Computed values

At the ωB97M-V//ωB97X-D3(BJ) level, the gas-phase addition MoO2(acac)2 + SiH4 → MoH(O)(SiH3O)(acac)2 (acac: acetylacetonate) shows an Eckart-barrier tunneling enhancement factor at the highest saddle point at 100 °C of 1, an Eckart-barrier tunneling enhancement factor at the highest saddle point at 200 °C of 1, an Eckart-barrier tunneling enhancement factor at the highest saddle point at 300 °C of 1 and an Eckart-barrier tunneling enhancement factor at the highest saddle point at 400 °C of 1.

At the transition-state theory on HSE06-D3(BJ)//r²SCAN+rVV10 level, the etch step (*N)2(*NH)SiF + H2(g) → (*N)2SiHF···*NH2 (H2 adding across the Si-N back bond (to *NH)) on β-Si3N4(0001) passivated by 6.0 NH2 and 6.0 NH per nm² (in-plane supercell area: 1.50 nm2) (remark: r2SCAN+rVV10 missed its lab check on barriers) shows a log10 of the reaction rate per free site (s⁻¹) from the gas at 1 Torr and 25 °C of -40.1, a log10 of the reaction rate per free site (s⁻¹) from the gas at 1 Torr and 250 °C of -21.3 and a log10 of the reaction rate per free site (s⁻¹) from the gas at 1 Torr and 600 °C of -11.3.

According to unimolecular rate theory on CCSD(T)//PBE0-D3(BJ), gaseous PtF3 (10 Pa in 100 Pa N2) (remark: the same calculation in ωB97M-V missed its lab check on main-group rates; spin-orbit coupling is treated only roughly) has a lg(k_upper / s⁻¹) at 100 °C, one-step unimolecular decomposition, sum over channels of -16.1, a lg(k_upper / s⁻¹) at 200 °C, one-step unimolecular decomposition, sum over channels of -10.3, a lg(k_upper / s⁻¹) at 300 °C, one-step unimolecular decomposition, sum over channels of -6.6, a lg(k_upper / s⁻¹) at 400 °C, one-step unimolecular decomposition, sum over channels of -4.1 and a temperature at which the maximum estimate of the total one-step unimolecular dissociation rate reaches 0.01 s⁻¹ of 515 °C.

At the optB88-vdW//r²SCAN+rVV10 level, the reaction O-H* + Ru(chd)(CO)3 → O-Ru(CO)3(chd·H)* (Ru(chd)(CO)3 = tricarbonyl(1,3-cyclohexadiene)ruthenium) at a full inhibitor layer of bis(dimethylamino)dimethylsilane (bound by SiMe2(NMe2)2 + H* → SiC4H12N* + C2H7N; 0.7 per nm²) on SiOCH model surface of methylated a-SiO2 (2.8 Si-CH3/nm², 1.4 OH/nm²) (1.45 nm² periodic slab model) (remark: not checked against measurements; from a constrained structure, not a true saddle; one patch of a glass that a learned potential made; the slab may have a lower form) shows an apparent barrier (transition state vs. separated reactants) of 2.50 eV, a transition-state energy relative to the adsorbed state of 3.33 eV and an inhibitor-induced shift in transition-state energy (inhibited minus uninhibited surface, each at its best site) of 2.13 eV.

According to PBEsol on r²SCAN geometries, amorphous Ti42Si8N50 with one Ti atom replaced by Ru (averaged over the different sites) (remark: not checked against measurements; a learned potential made the glass; some hops don't start from their lowest state; some hops differ from the host atom's; the electronic state varies in some hops; other atoms move most in some hops; sites were chosen for an easy hop of the host's atom) has a vacancy-assisted diffusion activation energy measured from the Ti self-diffusion value (difference of migration barriers, less the binding to the vacancy) of 0.10 eV.

At the HSE06+rVV10 on r²SCAN+rVV10 geometries level, single Ti atom on freestanding 1H-MoS2 monolayer with one S vacancy in the top S layer (remark: the same calculation in r2SCAN+rVV10 missed its lab check) shows a −ΔE_ads at the most stable site, relative to the free atom of 5.13 eV and a ΔE_min (ref. adatom on pristine sheet) of -2.91 eV.

At the r²SCAN+rVV10 level, a top Cu atom (originally bonded to 4 Cl) carrying 2 H (the surface has 2 Cl fewer) on CuCl2(001) (1.67 nm² cell) (remark: a lower magnetic state may exist; a state may be metastable; an electron also moves, which the equation doesn't show; electrons also move or pair; includes a rearrangement of the surface) shows a Bader charge q of the copper atom of 0.75 e, a combined Bader charge of the ligands of -0.32 e, an outward displacement Δz of the copper atom of -0.07 Å, a shortest Cu-surface bond distance, d_min of 2.32 Å and a no. of Cu-surface bonds left of 2.

According to HSE06-D3(BJ)//r²SCAN+rVV10, the ligand transfer F* + HCOOH → HCOO* + HF, which hands HCOO to a top Hf atom (originally bonded to 5 F and 3 O) on fluorinated monoclinic HfO2(-111), with 18.3 F per nm² (1.31 nm² cell) (remark: r2SCAN+rVV10 missed its lab check on barriers; the product has a lower form; the saddle may be that of another motion; the starting site has a lower form; the surface is metastable, as it has a lower form) has an overall barrier including desorption (largest rise from any state to a later one) of 1.75 eV.